According to r2SCAN meta-GGA, hexagonal Ti4AlC2Bi in P-6m2 has a unscreened plasma energy of free electrons of 4.07 eV, a least unscreened plasma energy over polarisations of 1.83 eV, a lowest plasmon of 16.29 eV, a plasmonic quality −ε1/ε2 at 633 nm of 0.03, a sunlight absorbed by an opaque piece of 44 % and a daylight through a 10 nm film of 30 %. At the r2SCAN meta-GGA level, Ca2PtCu3Ge4 in P-4m2 shows a unscreened plasma energy of free electrons of 5.62 eV, a least unscreened plasma energy over polarisations of 4.13 eV, a lowest plasmon of 15.05 eV, a plasmonic quality −ε1/ε2 at 633 nm of 1.2, a sunlight absorbed by an opaque piece of 32 % and a daylight through a 10 nm film of 44 %. At the r2SCAN meta-GGA level, orthorhombic TiMnAl2 intermetallic in Cmcm shows a unscreened plasma energy of free electrons of 2.93 eV, a least unscreened plasma energy over polarisations of 2.09 eV, a lowest plasmon of 16.51 eV, a sunlight absorbed by an opaque piece of 45 %, a daylight through a 10 nm film of 22 % and a width of hyperbolic range of 0.00 eV. According to r2SCAN meta-GGA, tetragonal Y5Ag4In intermetallic in P4/mmm has a unscreened plasma energy of free electrons of 3.96 eV, a least unscreened plasma energy over polarisations of 3.38 eV, a lowest plasmon of 11.51 eV, a plasmonic quality −ε1/ε2 at 633 nm of 0.29, a sunlight absorbed by an opaque piece of 44 % and a daylight through a 10 nm film of 41 %. According to r2SCAN meta-GGA, rhombohedral Sr2Rh5Zn12 intermetallic in R-3m has a unscreened plasma energy of free electrons of 2.61 eV, a least unscreened plasma energy over polarisations of 2.48 eV, a lowest plasmon of 12.43 eV, a plasmonic quality −ε1/ε2 at 633 nm of 0.23, a sunlight absorbed by an opaque piece of 38 % and a daylight through a 10 nm film of 26 %. At the r²SCAN+rVV10 level, tetragonal calcium cobalt silicide CaCoSi in P4/nmm shows a unscreened plasma energy of free electrons of 3.86 eV, a least unscreened plasma energy over polarisations of 3.59 eV, a lowest plasmon of 7.92 eV, a plasmonic quality −ε1/ε2 at 633 nm of 0.31, a sunlight absorbed by an opaque piece of 49 % and a daylight through a 10 nm film of 42 %. At the r2SCAN meta-GGA level, tetragonal Sr2MgAg3In4 intermetallic in P-4m2 shows a unscreened plasma energy of free electrons of 5.55 eV, a least unscreened plasma energy over polarisations of 4.73 eV, a lowest plasmon of 10.25 eV, a plasmonic quality −ε1/ε2 at 633 nm of 1.6, a sunlight absorbed by an opaque piece of 29 % and a daylight through a 10 nm film of 49 %. At the r2SCAN meta-GGA level, hexagonal magnesium iridium tin silicide Mg4Ir2SnSi in P-6m2 shows a unscreened plasma energy of free electrons of 5.00 eV, a least unscreened plasma energy over polarisations of 1.59 eV, a lowest plasmon of 15.57 eV, a sunlight absorbed by an opaque piece of 48 %, a daylight through a 10 nm film of 35 % and a width of hyperbolic range of 0.29 eV. At the r2SCAN meta-GGA level, orthorhombic SrAgGa2Sn intermetallic in Imm2 shows a unscreened plasma energy of free electrons of 4.35 eV, a least unscreened plasma energy over polarisations of 3.46 eV, a lowest plasmon of 12.35 eV, a sunlight absorbed by an opaque piece of 42 %, a daylight through a 10 nm film of 17 % and a width of hyperbolic range of 0.00 eV. According to r²SCAN+rVV10, tetragonal Ag2Sb3Te3Se2 in I4/mmm has a unscreened plasma energy of free electrons of 4.62 eV, a least unscreened plasma energy over polarisations of 0.93 eV, a lowest plasmon of 4.68 eV, a width of clear window above plasmon of 0.00 eV, a plasmonic quality −ε1/ε2 at 633 nm of 0.27 and a sunlight absorbed by an opaque piece of 31 %. According to r2SCAN meta-GGA, tetragonal TiNbMnRu intermetallic in P4mm has a unscreened plasma energy of free electrons of 4.07 eV, a least unscreened plasma energy over polarisations of 3.60 eV, a lowest plasmon of 10.77 eV, a sunlight absorbed by an opaque piece of 41 %, a daylight through a 10 nm film of 10 % and a width of hyperbolic range of 0.00 eV. At the r2SCAN meta-GGA level, tetragonal nickel platinum silicide Ni3Pt4Si in I4/mmm shows a unscreened plasma energy of free electrons of 5.06 eV, a lowest plasmon of 16.19 eV, a plasmonic quality −ε1/ε2 at 633 nm of 0.28, a sunlight absorbed by an opaque piece of 34 %, a daylight through a 10 nm film of 20 % and a width of hyperbolic range of 0.00 eV.